According to PBEsol, VW2CN2 (P3m1) has a near-Fermi-level density of states (DOS, window half-width ≈ 0.4 eV) of 0.325 states/eV per atom.

According to HSE06+D3(BJ), ordered Zr0.5Ti0.5S2 (P2/m) has a calculated band-gap energy of 1.02 eV.

According to GAM, Hf4CoZn (P4/mmm) has a near-Fermi-level density of states (DOS, window half-width ≈ 0.4 eV) of 0.748 states/eV per atom, a spin polarization P close to the Fermi level of -3.30 % and a largest on-site spin moment of 1.125 μB.

At the LAK level, Fe substituting for Ru in BaRuO3 (P63mc) (25% Fe) shows a spin polarization P close to the Fermi level of -71.10 %, a total spin moment m_s of the cell of 5.991 μB and a largest on-site spin moment of 1.622 μB.

According to HSE06, a (100)-oriented Ni4Zn3Ge surface (I4/mmm) (7.7 Å film) (remark: doubtful: it includes the strain energy of another functional's geometry) has a γ_surf of 1.42 J m⁻².

According to r2SCAN, a (100) film of SrPdAuAs2 (about 9 Å thick (on the ordered crystal's own axes), with Cu for the outermost Au) has a near-Fermi-level density of states (DOS, window half-width ≈ 0.2 eV) of 0.372 states/eV per atom.

According to PBEsol+SOC, BaSr2FeSn2O9 (P-3m1) has a near-Fermi-level density of states (DOS, window half-width ≈ 0.4 eV) of 0.214 states/eV per atom, a largest on-site spin moment of 3.189 μB and a maximum absolute local orbital moment of 0.009 μB.

At the r2SCAN level, a neutral Hf interstitial in HfTiMo2N2 (Pm) (24-atom cell) shows a maximum atomic displacement in the host lattice of 0.786 angstrom.